DFT results

trigonal V8O7F2 in P-3m1, element: V by r²SCAN+U+V => mean U by linear response in r2SCAN 5.80 eV, mean V to the ligands by linear response in r2SCAN 0.72 eV
tetragonal CrMgK2F6 in P4/mmm, element: Cr by r²SCAN+U+V => mean U by linear response in r2SCAN 6.14 eV, mean V to the ligands by linear response in r2SCAN 1.49 eV
orthorhombic MnNiCl4 in P21212, element: Ni by r²SCAN+U+V => mean U by linear response in r2SCAN 5.32 eV, mean V to the ligands by linear response in r2SCAN 0.05 eV
rhombohedral AlFe3Li4O8 in R-3m by r²SCAN+U+V => mean U by linear response in r2SCAN 4.64 eV, mean V to the ligands by linear response in r2SCAN 0.69 eV
tetragonal VOF (vanadium(III) oxyfluoride) in P41212, element: V by r²SCAN+U+V => mean U by linear response in r2SCAN 6.09 eV, mean V to the ligands by linear response in r2SCAN 1.38 eV
tetragonal HgAgCs2Cl6 in I4/mmm, element: Ag by r²SCAN+U+V => mean U by linear response in r2SCAN 7.19 eV, mean V to the ligands by linear response in r2SCAN 0.74 eV
InVF3 in Pm-3m, element: V by r²SCAN+U+V => mean U by linear response in r2SCAN 5.77 eV, mean V to the ligands by linear response in r2SCAN 1.06 eV
orthorhombic CoAg2Se2 in Ibam, element: Co by r²SCAN+U+V => mean U by linear response in r2SCAN 5.25 eV, mean V to the ligands by linear response in r2SCAN 0.16 eV